First-principles data

Formula & Case & Theory & Remark & Longitudinal surface stress along the 5.08 Å edge of the surface cell (negative if compressive) [N/m] & Surface stress perpendicular to the 5.08 Å cell edge (tensile positive) [N/m] & Surface shear stress magnitude along the 5.08 Å cell vector [N/m] \\
\hline
vacuum-separated ZrO$_2$ (010) slab containing 8 cation planes and constructed from the non-centrosymmetric orthorhombic structure (space group Pca2_1) & polar axis c, with 2 H2O taken up on each face per 27 Å² cell & r2SCAN+rVV10 & not checked against measurements & -0.80 & -1.33 & 0.00 \\